Computed values

Calculations on an O atom (neighbours Ga at 1.87 Å (which has 4 O), Zn at 1.88 Å (3 O), Zn at 1.91 Å (4 O); 2.86 Å from the defect) at an O vacancy (charge +2; the missing O was bonded to 2 In and 2 Zn; nearest metals In at 2.4 Å, Zn at 2.5 Å, Zn at 2.5 Å, In at 2.7 Å and Zn at 3.0 Å) in a-In–Ga–Zn–O with cation ratio In:Ga:Zn = 5:1:3 with r2SCAN with a full core hole (remark: such values missed their lab check; a learned potential made the glass) yield a ΔE_onset (O K-edge XAS, relative to the same atom without the defect) of -0.11 eV and an O K-edge XAS spectral centroid relative to that of the same atom in the absence of the defect of 0.03 eV.

With r2SCAN, we obtain for F bulk diffusion in Mo (bcc) (remark: this method missed its lab check) a migration barrier of the interstitial F of 0.22 eV.

Calculations on Ga on Zn's site in Zn2SnO4 (space group P4122) (on the 4a site with 6 O neighbours at a mean 2.13 Å) with HSE06 + a hydrogenic model with r2SCAN's band mass (remark: the host's gap may be too narrow; this method missed its lab check) yield a donor level (0/+1) above E_v of 3.30 eV and a donor level (0/+1) below E_c of 0.03 eV.

Calculations on a substitutional Co atom (Co_Si) in diamond cubic Si (space group Fd-3m) (μ_tot(q = 0) = 1 μB, μ_tot(q = -1) = 2 μB) with HSE06 (remark: may be a broken-symmetry spin state) yield a mass-weighted displacement ΔQ between charge states 0 and -1 of 1.70 amu^½ Å and a maximum displacement of any atom between the q = 0 and q = -1 geometries of 0.10 angstrom.

Calculations on Tl_Al at the (111) intrinsic stacking fault in cubic AlN (space group F-43m) (charge state 0) with PBEsol on rescaled r2SCAN geometries (VASP) (remark: not checked against measurements) yield a ΔE_seg (site adjacent to the fault plane, nearest position, negative = segregation favored) of 0.256 eV and a segregation energy at the lowest-energy site near the fault (negative = bound) of -0.003 eV.

With scalar-relativistic r2SCAN, we obtain for a neutral Li atom interacting with a neutral Zn atom in vacuum (lowest-energy electronic solution found) a highest occupied one-electron energy level at an internuclear separation of 0.07 Å of -5.98 eV, a highest occupied one-electron energy level at an internuclear separation of 0.1 Å of -5.92 eV, a highest occupied one-electron energy level at an internuclear separation of 0.125 Å of -5.86 eV, a highest occupied one-electron energy level at an internuclear separation of 0.15 Å of -5.79 eV, a highest occupied one-electron energy level at an internuclear separation of 0.2 Å of -5.63 eV and a highest occupied one-electron energy level at an internuclear separation of 0.25 Å of -5.52 eV.

With LAK on r2SCAN geometries, we obtain for an O atom (neighbours Ga at 1.84 Å (which has 4 O), In at 2.10 Å (4 O), In at 2.14 Å (4 O); 3.48 Å from the defect) at an O vacancy (charge 0; the missing O was bonded to 3 In and 1 Zn; nearest metals In at 1.7 Å, Zn at 2.0 Å, In at 2.5 Å, In at 2.9 Å and In at 2.9 Å) in amorphous InGaZnO4 of low density (5.53 g/cm³) (remark: such values missed their lab check; a learned potential made the glass) a ¹⁷O quadrupole coupling C_Q (eQV_zz/h) of 5.32 MHz and an EFG tensor asymmetry of 0.24.

Calculations on vacant O site in a stack of non-crystalline SiO2 between TiN(001) contacts with 1.7×10¹⁴ more O atoms per cm² (distance to the outermost electrode plane 1.9 Å, interface 2, neighbours: 1 Si, 1 Ti, sheet density 8.6×10¹³ cm⁻²) with HSE06 (remark: one site in one model) yield a Bader electrons gained by the electrode from the defect of 0.16.

Calculations on the reaction OH* + BuSH → SBu* + H2O (BuSH = butanethiol) on amorphous WO3 with 4.1 OH per nm² (a model of tungsten's native oxide) (1.46 nm² cell, gas at 10 Pa) with transition-state theory on rev-vdW-DF2//r2SCAN+rVV10 (remark: this method missed its lab check on sticking probabilities; an upper limit; from a constrained structure, not a true saddle; one patch of a glass that a learned potential made; with estimated vibrations) yield a log10 of the net rate per site in s⁻¹ at 150 °C, for this reaction in the absence of competing ones of -7.2, a log10 of the net rate per site in s⁻¹ at 250 °C, for this reaction in the absence of competing ones of -5.9, a log10 of the net rate per site in s⁻¹ at 350 °C, for this reaction in the absence of competing ones of -4.9 and a log10 of the net rate per site in s⁻¹ at 450 °C, for this reaction in the absence of competing ones of -4.2.

With RPBE//r2SCAN+rVV10, we obtain for the reaction Al* + 3 F* + Hhfac(g) → Al vacancy + AlF2(hfac)(g) + HF(g) at a top Al atom (originally bonded to 5 F) on (11-20) facet of α-AlF3 (1.39 nm² supercell) (remark: r2SCAN+rVV10 missed its lab check on which materials etch) a total reaction energy per atom removed of 1.58 eV.

With ωB97M-V/SMD//B3LYP-D4, we obtain for the aqueous oxidation of the Si-H bond of Si(GeH3)F2-H (a cluster model of SiGe) by peracetic acid (3 further explicit waters, etchant at 1 mol/L, multistep oxidation) (remark: this method missed its lab check) a Gibbs free energy of association of the separated reactants into the reactant complex at 25 °C of 23.0 kJ/mol, a Gibbs free energy difference ΔG at 25 °C of transition state 1 (Si-O formation accompanied by H transfer) with respect to the sum of the isolated reactants of 31.8 kJ/mol, a G(adduct intermediate) − G(separated reactants) at 25 °C of 31.2 kJ/mol, a TS2 free energy relative to the sum of the isolated reactants (H-O forms as Si-H and O-O break with H transfer, T = 25 °C) of 75.5 kJ/mol and a G(product complex) − G(separated reactants) at 25 °C of -441.3 kJ/mol.

With spin-polarized r2SCAN+rVV10 on geometries relaxed without spin, we obtain for a (001)-oriented SrNbO3/P4mm-PbZr0.5Ti0.5O3/SrNbO3 heterostructure with NbO2-terminated electrodes under short-circuit boundary conditions (17 cation planes thick, ending in PbO, ordered alloy, cubic perovskite SrNbO3 strained to fit the film, abrupt single-domain model) (remark: the same calculation in HSE06 missed its lab check; sensitive to spin; carriers spilled into the film in r2SCAN+rVV10, so barriers and fields reflect a pinned band edge, not the interface) a Φ_n (P pointing away from the interface) of 0.07 eV, an electron injection barrier at the electrode to which the polarization points of -0.28 eV, a hole injection barrier at the electrode from which the polarization points away of 2.74 eV and a hole Schottky barrier height with polarization pointing toward the interface of 3.09 eV.

With transition-state theory on optB88-vdW//r2SCAN+rVV10 (no better than guessing on published processes), we obtain for the initial uptake of MoCl5 after the inhibitor methanesulfonic acid (100 Pa; a layer with a one-molecule gap in each cell wherever it stays) on bare molybdenum(110) versus amorphous SiO2, OH coverage 4.1 nm⁻² (partial pressure of the precursor: 10 Pa) (remark: r2SCAN+rVV10 missed its lab check on sticking probabilities; first steps on ideal surfaces, not a film's selectivity; one patch of a glass that a learned potential made; the limits are for a further step that takes 1 s or no time; the slab has a lower form; this approach missed its lab check on selectivity; uptake on Mo(110) is rough) a lower limit of log10 of the uptake-rate ratio Mo(110)/SiO2 at 250 °C of 8.0 and an upper limit of the common logarithm of the uptake rate on Mo(110) divided by that on SiO2, 250 °C of 11.5.

With scalar-relativistic r2SCAN, we obtain for a neutral Sr atom interacting with a neutral Tl atom in vacuum (lowest electronic state found, unrestricted calculation) a ⟨S²⟩ value at R = 0.8 Å of 0.76, a ⟨S²⟩ value at R = 0.9 Å of 0.76, a ⟨S²⟩ value at R = 1 Å of 0.76, a ⟨S²⟩ value at R = 1.1 Å of 0.76, a ⟨S²⟩ value at R = 1.2 Å of 0.76 and a ⟨S²⟩ value at R = 1.3 Å of 0.76.

With ωB97M(2)//PBE0-D3(BJ), we obtain for the gas-phase reaction ZrCp2F2 → ZrCp2F + F (remark: not checked against measurements) a bond strength as the dissociation enthalpy at T = 298 K of 576.7 kJ/mol.

Calculations on W on Hf's site in monoclinic HfO2 (space group P21/c) (charge -2, spin 1, about C1 symmetry, nucleus: O with 3 Hf at 2.14 to 2.20 Å and 1 W at 2.36 Å, 2.36 Å from the atom with the most spin) with HSE06 (remark: this charge is never the stable one) yield an a_iso(¹⁷O) of -7.74 MHz, an anisotropic part b of the ¹⁷O hyperfine interaction (A∥ = a_iso + 2b) of -1.49 MHz, a ¹⁷O C_Q of -0.68 MHz, an asymmetry parameter of the electric-field-gradient (EFG) tensor of 0.58, a Voronoi spin population of the atom of 0.057 electrons and a s-orbital spin population in the atom's PAW sphere of 0.002 electrons.

With HSE06+rVV10 on r2SCAN+rVV10 geometries, we obtain for one Al atom on free-standing pristine monolayer 1H-MoS2, at 6% biaxial tension (remark: the same calculation in r2SCAN+rVV10 missed its lab check) an E_b at the lowest-energy site, relative to the free atom (positive = bound) of 2.75 eV and a transition-state energy relative to the isolated atom, for passage through the sheet of -1.89 eV.

Calculations on a single Mo adatom on a 1-ML pseudomorphic Cu overlayer on Co(0001) with r2SCAN+rVV10 (remark: not checked against measurements; the added element's arrangement is assumed) yield a minimum activation energy for surface diffusion by hopping of 0.022 eV.

With HSE06 (partly with r2SCAN force constants) + T-matrix and Boltzmann transport, we obtain for a F-for-N substitution (F_N) in c-BN (defect charge +2, carrier-phonon scattering not included) (remark: the same calculation in r2SCAN missed its lab check on dopants that give free carriers; the defect's scattering is probably a little low) a lattice heat conductivity for 1 × 10¹⁷ defects per cubic centimetre at 300 K of 903 W m⁻¹ K⁻¹, a κ_lat(300 K) at a defect concentration of 1×10¹⁸ cm⁻³ of 886 W m⁻¹ K⁻¹, a phononic thermal conductivity at 300 K with 1 × 10¹⁹ defects per cubic centimetre of 788 W m⁻¹ K⁻¹, a lattice thermal conductivity κ_L (300 K, 1e20 defects/cm³) of 459 W m⁻¹ K⁻¹ and a lattice thermal conductivity κ_L (300 K, 1e21 defects/cm³) of 153 W m⁻¹ K⁻¹.

Calculations on rutile TiO2 with 1 Lu for Ti and 1 F for O in 8 formula units (lowest arrangement found, stress-free, space group Imm2, the ideal rutile cell's axes a ≤ b) with LDA (remark: the same calculation in PBEsol on the r2SCAN+rVV10 structure missed its lab check) yield an electronic dielectric constant along a of 6.48, an ion-clamped dielectric constant along b of 6.48 and an ε^∞_cc of 7.39.

With DD-RSH-CAM, we obtain for a Ti interstitial defect (Ti_i) in zincblende BAs (remark: a lower state may be missing; less sure for a partly filled d or f shell; a charge may not be stable; this method missed its lab check) a double donor level (+1/+2) above E_v of 0.27 eV and a double donor level (+1/+2) below E_c of 1.52 eV.

Calculations on diffusion of the Co vacancy along the coincidence interface of Si-terminated CoSi2(111) with N-terminated wurtzite AlN(000-1) (matched at 9:13 surface cells, rotated by 13.9°, AlN strained by 0.7% and 0.7%) with RPBE (remark: the same calculation in r2SCAN missed its lab check; an idealized interface) yield an energy barrier to migration along [-101] of 2.04 eV, an energy barrier to migration along [1-21] of 2.27 eV, a lowest-direction migration energy relative to bulk of -0.28 eV and a migration barrier in the easiest direction minus the bulk's, plus the segregation energy of -1.46 eV.

With PBE0-D3(BJ)//ωB97X-D3(BJ), we obtain for the gas-phase ion-pair formation e⁻ + B(CF3)3 → B(CF3)2⁺ (rearranged) + CF3⁻ + e⁻ (remark: not checked against measurements) a thermochemical threshold E_th(0 K) of 8.43 eV.

With r2SCAN, we obtain for the S_Co substitution at the CSL Σ5 (310)[001] symmetric tilt boundary in CaF2-structured CoSi2 (solute coverage of one atom per 0.89 nm²) (remark: not checked against measurements; a lower, rearranged form isn't counted) an energy change on moving the solute from a substitutional site in bulk CoSi2 to the most stable segregation site of -0.48 eV.

With CCSD(T)//PBE0-D3(BJ), we obtain for the gas-phase reaction Pd(CO)4 → Pd(CO)3 + CO (remark: not checked against measurements) a bond strength as the dissociation enthalpy at T = 298 K of 42.4 kJ/mol.

Calculations on SiMe3(OMe) adsorbed on Ru(0001), with a quarter layer of O in hcp hollows (2×2) (adsorbed without dissociation, 0.99/nm²) with RPA@PBEsol//r2SCAN+rVV10 (remark: not checked against measurements) yield an adsorbate binding energy E_b (more negative = stronger binding) of -0.57 eV.

With LC-ωPBE-D3(BJ)/SMD//B3LYP-D4 with no outer waters and a literature proton hydration energy, we obtain for the aqueous half-reaction [Cu(C2H4N4)(H2O)5]²⁺ + e⁻ ⇌ [Cu(C2H4N4)(H2O)2]⁺ + 3 H2O (ligand, in any protonation state: 3-amino-1,2,4-triazole) (remark: the same calculation in ωB97M-V/SMD missed its lab check; the method's mean absolute error on like measurements is 0.44 V) a standard half-cell reduction potential versus SHE of 0.91 V.

With PBEsol, we obtain for wurtzite Al0.75Sc0.25N doped with Be on 18.8% of cation sites and charge-compensated by vacancies on 6.25% of the N sites (no applied stress, one SQS realization with cell contents Al27Sc12Be9N45, uniformly poled (one domain)) (remark: not checked against measurements) a C11 of 249 GPa, a C12 of 129 GPa, a C13 of 117 GPa, a C33 of 157 GPa and a C44 of 95 GPa.

Calculations on the reaction CF3C(O)2CHC(CF3)O* → hfac* + O* on Ir(211) (hfac: hexafluoroacetylacetonate) with optB88-vdW//rev-vdW-DF2 (remark: not checked against measurements) yield a ΔE_r (each adsorbed species calculated separately) of -1.05 eV.

With PBEsol ΔSCF on r2SCAN geometries, we obtain for a silicon–oxygen divacancy (V_Si–V_O) in α-quartz SiO2 (space group P3_221) (charge -2, atom: Si with 5 O at 1.65 to 1.83 Å, 1.8 Å from the defect) (remark: such values missed their lab check; the frozen core may make Si's shifts 10 to 20% too large) a Si 2p core-level shift relative to the perfect crystal of -0.82 eV.

With transition-state theory with Eckart tunneling on r2SCAN-D4//ωB97X-D3(BJ), we obtain for the gas-phase oxidative addition Pt(CH3)2(cod) + SiH2Cl2 → PtH(SiHCl2)(CH3)2(cod) (cod: 1,5-cyclooctadiene) (remark: the same calculation in ωB97M-V missed its lab check on rates; may be far slower at low pressure) a common logarithm of the high-pressure limiting rate coefficient in cm³ molecule⁻¹ s⁻¹ at 100 °C of -22.9, a common logarithm of the high-pressure limiting rate coefficient in cm³ molecule⁻¹ s⁻¹ at 200 °C of -21.5, a common logarithm of the high-pressure limiting rate coefficient in cm³ molecule⁻¹ s⁻¹ at 300 °C of -20.5 and a common logarithm of the high-pressure limiting rate coefficient in cm³ molecule⁻¹ s⁻¹ at 400 °C of -19.8.

Calculations on Hf0.5Zr0.5O2 in the tetragonal P42/nmc structure with Al replacing 6.25% of the cations, charge-balanced by vacancies on 1.56% of the O sites (in-plane lattice fixed to the polar phase's (111) plane at -3% biaxial strain, most stable orientation of this phase, one Hf15Zr15Al2O63 special quasirandom structure) with LDA (remark: not checked against measurements; the tetragonal cell is distorted, and is tetragonal only on average) yield a tr(ε_∞)/3 of 5.21.